Computed values

Formula	Space group	Case	Method	Remark	Result
cubic MgO (magnesium monoxide)	Fm$\bar{3}$m, #225	knocked-on oxygen atom, bonded to 6 Mg, 184-atom cell at 0 K, kicked about 3° off [211], 33° from pointing at a bonded neighbour, on a line that passes 1.1 Å from the Mg atom 1.8 Å ahead	r2SCAN molecular dynamics	the pseudopotentials are a few % off in the closest collision	peak kinetic energy of the most energetic secondary recoil for a primary recoil of 67.5 eV 27.4 eV; peak kinetic energy of the most energetic secondary recoil for a primary recoil of 74 eV 27.9 eV
Si$_3$N$_4$ (trisilicon tetranitride)	-	knocked-on nitrogen atom, β-Si3N4 structure, on a threefold axis, bonded to 3 Si, 182-atom cell at 0 K, kicked about 3° off the line of one of its bonds, away from that neighbour, 58° from pointing at a bonded neighbour, 92° from the c axis, on a line that passes 1.2 Å from the N atom 2.5 Å ahead	r2SCAN molecular dynamics	-	peak kinetic energy of the most energetic secondary recoil for a primary recoil of 11.9 eV 1.5 eV; peak kinetic energy of the most energetic secondary recoil for a primary recoil of 14.3 eV 1.6 eV; peak kinetic energy of the most energetic secondary recoil for a primary recoil of 15.7 eV 2.2 eV; peak kinetic energy of the most energetic secondary recoil for a primary recoil of 17.2 eV 3.1 eV